First-principles data

compound & space group & system & functional & remark & result \\
\hline
InGaN2 & P-4m2 & neutral In vacancy, under -0.5% of biaxial strain in the (001) plane (on the ordered crystal's own axes), 32-atom cell & GGA-PBEsol & - & total spin magnetic moment of the cell 3 μ_B; largest atomic spin magnetic moment 0.457 μ_B \\
Cu3Cd3P4 & P-43m & - & LAK & - & calculated Eg 0.00 eV \\
alpha-SnO & P4/nmm & sheet, 4 layers & PBE+D3(BJ) & - & mean NN distance 2.245 Å; separation of the outermost nuclei along the surface normal 16.72 Å; average spacing between neighboring layers 4.789 Å \\
LiCoSc2 & Fm-3m & neutral V_Sc, 32-atom host supercell & GGA-PBEsol & - & DOS within ~0.4 eV of EF 0.754 states/eV per atom \\
rock-salt InN & Fm-3m & (001) surface, 18.6 Å film & r2SCAN+D4 & doubtful: it includes the strain energy of another functional's geometry & surface energy σ 1.19 J/m² \\
W2SeTe3 & C2/m & 2D sheet, 1-layer slab & HSE06@PBE & - & calculated Eg 1.73 eV \\
CdSnSeTe & R3m & neutral Sn_Te, 28-atom host supercell & GGA-PBE & - & DOS within ~0.4 eV of EF 0.247 states/eV per atom \\
AgCuAl2 & P4mm & (110) surface, 6.0 Å film & LDA & - & mean NN distance 2.595 Å; slab thickness d between the centres of the outermost atoms 4.356 Å; shortest interatomic distance d_min 2.423 Å \\
Cs2AgGaCl6 & P-3m1 & (11-20) surface, 11.1 Å film & MACE-MPA-0 (machine-learned potential) & - & surface energy σ 0.13 J/m² \\
Ge3Si5 & Pm & Al substituting for Si (site 5 of 5), 1 in 20 & revPBE & doubtful: it includes the strain energy of another functional's geometry & substitutional energy 0.54 eV \\
Ga3PAs2 & P3m1 & (11-20) slab, 9.9 Å thick film & GGA-PBEsol & - & surface energy σ 0.74 J/m² \\
CaCdI4 & P2/m & - & PBE+D3 & doubtful: it includes the strain energy of another functional's geometry & formation energy from the elements -1.50 eV/atom \\